{"formula": "bare W(110)", "case": "reaction C8H20NSi* → CH2* + C7H18NSi* at a full inhibitor layer of (tert-butyl)(dimethylamino)dimethylsilane (bound by SiMe2(tBu)(NMe2) → SiC8H20N* + ½ H2; 2.0 per nm²), 1.48 nm² cell", "xc": "optB88-vdW//r²SCAN+rVV10", "remark": "r2SCAN+rVV10 missed its lab check on layers' densities and losses", "activation barrier [eV]": 0.61}
{"formula": "clean ruthenium (0001) surface", "case": "reaction Hf(NEtMe)4 → C12H31HfN4* + H* (by C-H scission; Hf(NEtMe)4 = tetrakis(ethylmethylamido)hafnium) at a full inhibitor layer of pyridine (bound by pyridine → pyridine*; 2.5 per nm²), 1.57 nm² cell", "xc": "rev-vdW-DF2//r²SCAN+rVV10", "remark": "not checked against measurements; the inhibitors move aside, over an unknown barrier", "activation barrier (from the adsorbed state) [eV]": 1.16}